First-principles data

Crystal	Space group	System	Functional	Remark	Result
GeAsSe	No. 52	Br at the Se position (Br(Se))	DD-RSH-CAM	this method missed its lab check	transition level ε(+1/-1) measured from the VBM 1.68 eV; transition level ε(+1/-1) measured down from the CBM 0.80 eV
the gas-phase reaction ZnMe(tBu) → ZnMe + tBu	-	-	PBE0-D3(BJ)	-	R(Zn-C_LG) in the reactant, LG = leaving group 1.963 angstrom; total Wiberg-Mayer bond index to the leaving ligand 0.50; relaxed force constant of the breaking bond 202 N/m; QTAIM charge of the leaving ligand in the reactant -0.40 e; De to unrelaxed fragments 284 kJ mol⁻¹
bare Ru(0001)	-	tetrakis(dimethylamido)hafnium adsorbed on a full inhibitor layer of trimethylamine (bound by NMe3 → C3H8N* + ½ H2; 3.2 per nm²), 1.57 nm² cell	transition-state theory on r²SCAN+rVV10	not checked against measurements; with estimated vibrations	Arrhenius Ea for molecular desorption at 250 °C 0.71 eV; base-10 logarithm of the Arrhenius A factor for non-dissociative desorption in s⁻¹ at 250 °C 19.1; log10[k_des,mol (s⁻¹)] at 150 °C 10.7; log10[k_des,mol (s⁻¹)] at 250 °C 12.3
the gas-phase dissociative ionization e⁻ + ScCl2(NEtMe) → ScCl(NEtMe) + Cl⁺ + 2 e⁻	-	-	PBE0-D3(BJ)//ωB97X-D3(BJ)	not checked against measurements	thermochemical onset at 0 K 18.24 eV
amorphous In-Ga-Zn-O (In:Ga:Zn = 4:1:1)	-	O atom (bonded to 2 In and 2 Ga; 3.67 Å from the defect) at an O vacancy (charge 0; the missing O was bonded to 4 In; nearest metals In at 1.6 Å, In at 2.0 Å, In at 2.2 Å, In at 2.6 Å and Ga at 3.7 Å)	LAK on r²SCAN geometries	such values missed their lab check; a learned potential made the glass; it may ionize in a larger cell; the sign means little, as η is near 1	¹⁷O QCC (C_Q) -2.73 MHz
3C-SiC	No. 216	Mg at the C position (Mg(C)), 1E20 defects/cm3 of charge +4, Mg shifted off its lattice site (interstitial-like, adjacent vacancy), phonon scattering by carriers not included	r²SCAN + T-matrix and Boltzmann transport	this method missed its lab check on dopants that give free carriers; may not be converged in the phonon mesh	κ_lat at 300 K with the defects modeled as pure mass disorder 452 W m⁻¹ K⁻¹
reaction RuF₂Cl₂(g) + e⁻ → RuF₂Cl⁻(g) + Cl(g)	-	-	B2GP-PLYP-D3(BJ)//ωB97X-D3(BJ)	not checked against measurements; a ground state's spin is unsure	thermochemical onset at 0 K -0.96 eV
pristine GaN(101̄0)	-	ordered monolayer of the thiol C18H38S (R-SH → RS* + H*, R = octadecyl, H* on a surface anion), surface density 3.04 molecules per nm², 1 in each cell	optB88-vdW on rev-vdW-DF2 geometries	not checked against measurements	ΔE_rxn per molecule (vs uncoated surface + gas, negative if favourable) -4.86 eV
a-Si₃N₄ with 4.3 NH₂/nm² and 4.3 NH/nm²	-	reaction N-H* + MoCl5 → N-MoCl4* + HCl at a full inhibitor layer of 2,2,6,6-tetramethyl-3,5-heptanedione (enol) (bound by Hthd + NH2* → C11H19O2* + NH3; 1.7 per nm²), less one molecule per cell,, surface cell area 1.16 nm², p = 10 Pa	transition-state theory on rev-vdW-DF2//r²SCAN+rVV10	not checked against measurements; its edge-sharing tetrahedra may be unusually reactive; one patch of a glass that a learned potential made; the reference layer relaxed to a lower form; the slab has a lower form; with estimated vibrations	Arrhenius activation energy for desorption of the gaseous product at 400 °C 0.78 eV; log10[k_des(product) (s⁻¹)] at 400 °C 10.2
organosilicate glass (SiCOH) with CH3/Si = 2/3 (Si₂₇C₁₈O₄₅H₅₄ model)	-	reaction Si-CH3 + H2O → Si-OH + CH4 of one molecule with one Si-CH3 bond, for one 1.84 Å Si–C bond selected for low product energy, attacked Si coordinated by 3 O and 1 C, leaving C by 3 H and 1 Si, at 107°, 112° and 113° to the breaking bond	r²SCAN+rVV10	the glass is a bond-switching model	ZPVE contribution to the reactant-complex energy (w.r.t. the infinitely separated molecule and glass) 0.08 eV; ZPE of the transition state minus that of the free gas and the empty glass -0.03 eV; ZPE correction to the reaction energy (relative to the free gas and the empty glass, by-product removed to the gas phase) 0.02 eV
gaseous P(vinyl)3	-	name: trivinylphosphine	B2GP-PLYP-D3(BJ)//ωB97X-D3(BJ)	not checked against measurements	VIE 8.20 eV; ionization energy (adiabatic) 7.53 eV
a-InGaO (In:Ga = 1:1)	-	O atom (bonded to 4 In; 2.80 Å from the defect) at an O vacancy holding two H (charge 0; as two H on metals; the missing O was bonded to 2 In and 1 Ga; nearest metals Ga at 1.9 Å, In at 2.1 Å, In at 2.2 Å, Ga at 3.6 Å and In at 3.7 Å)	HSE06 on r²SCAN geometries	such values missed their lab check; a learned potential made the glass	¹⁷O QCC (C_Q) -3.60 MHz
amorphous In-Ga-Zn-O (In:Ga:Zn = 3:1:2)	-	O atom (bonded to 2 In and 1 Zn; 3.46 Å from the defect) at interstitial H (charge -1; as a hydroxyl; nearest metals Zn at 2.2 Å, In at 2.4 Å, In at 2.6 Å, In at 2.7 Å and Ga at 3.0 Å)	DFT-r2SCAN	such values missed their lab check; a learned potential made the glass; metals trap two of the electrons, and in HSE06 such forms are almost never as stable as charge +1	¹⁷O QCC (C_Q) 4.72 MHz; η (EFG) 0.50
additional zirconium atom in the amorphous Ru₅₀Ta₅₀ matrix	-	relaxed from the largest voids, site-averaged	RPBE on r²SCAN geometries	the same calculation in r2SCAN missed its lab check; a learned potential made the glass; some hops end in hardly any well; single hops understate the barrier to diffusion	activation energy of the lowest-barrier elementary jump 1.60 eV
the aqueous cleavage of the Al-N bond of Al(OH)2(H2O)-NHAl(OH)2(H2O) (a cluster model of AlN) by HO2⁻ (keeping its O-O bond)	-	3 further explicit waters, etchant at 1 mol/L, a path on which the metal first binds the new group	PBE0-D3(BJ)/SMD//B3LYP-D4	this method missed its lab check; includes the metal's uptake of water; the metal may hold too few waters; forms with a further bridge, which can be much lower, were left out	G_rel of the reactant complex (RC) at 25 °C, with the infinitely separated reactants set to zero -57.6 kJ mol⁻¹; ΔG‡(TS1) relative to separated reactants (Al–O formation + 2 H transfers, 25 °C) -5.7 kJ mol⁻¹; Gibbs free energy change from the separated reactants to the bond-intact intermediate bearing a new non-water ligand on the metal center at 25 °C -45.1 kJ mol⁻¹; ΔG of TS2 vs. separated reactants (Al–N cleavage, 25 °C) 13.1 kJ mol⁻¹; Gibbs free energy of the product complex relative to the separated reactants at 25 °C -77.3 kJ mol⁻¹
a-InGaZnO₄ obtained at a quenching rate of 3 K ps⁻¹	-	Zn atom (bonded to 4 O at 1.91 to 2.02 Å), non-defective cell, melt-quench realization 4	HSE06 on r²SCAN geometries	such values missed their lab check; a learned potential made the glass	⁶⁷Zn quadrupolar coupling constant C_Q -18.7 MHz